Formula  Space group  Case  Method  Maximum kinetic energy of any atom other than the PKA at a recoil energy of 11.9 eV [eV]  Maximum kinetic energy of any atom other than the PKA at a recoil energy of 14.3 eV [eV]  Maximum kinetic energy of any atom other than the PKA at a recoil energy of 17.2 eV [eV]  Maximum kinetic energy of any atom other than the PKA at a recoil energy of 20.6 eV [eV]  Maximum kinetic energy of any atom other than the PKA at a recoil energy of 24.8 eV [eV]  Maximum kinetic energy of any atom other than the PKA at a recoil energy of 29.7 eV [eV]
BN  #216  recoil event initiated on the boron sublattice, bonded to 4 N, 184-atom cell at 0 K, kicked along [-1 0.15 0.55], 46° from pointing at a bonded neighbour, on a line that passes 0.7 Å from the N atom 2.9 Å ahead  r2SCAN molecular dynamics  1.3  1.2  1.8  2.6  2.8  5.2